{"formula": "reduced-density amorphous InGaZnO₄ (ρ = 4.75 g cm⁻³)", "case": "Ga atom (bonded to 4 O; 3.18 Å from the defect) at an O vacancy holding two H (charge +2; as one H on metal and a hydroxyl; the missing O was bonded to 2 In, 1 Ga and 1 Zn; nearest metals Ga at 1.9 Å, In at 2.2 Å, In at 2.6 Å, Zn at 2.6 Å and Zn at 3.5 Å)", "xc": "LAK on r²SCAN geometries", "remark": "such values missed their lab check; a learned potential made the glass", "quadrupole coupling C_Q of ⁷¹Ga [MHz]": -16.1}
{"formula": "amorphous Ga₂O₃ (a-Ga₂O₃)", "case": "Ga atom (bonded to 6 O; to 5 O without the defect; 3.68 Å from the defect) at an O vacancy (charge +2; the missing O was bonded to 3 Ga; nearest metals Ga at 1.7 Å, Ga at 2.0 Å, Ga at 2.0 Å, Ga at 3.0 Å and Ga at 3.5 Å)", "xc": "LAK on r²SCAN geometries", "remark": "such values missed their lab check; a learned potential made the glass; includes a lasting rearrangement of the glass", "quadrupole coupling C_Q of ⁷¹Ga [MHz]": -24.3}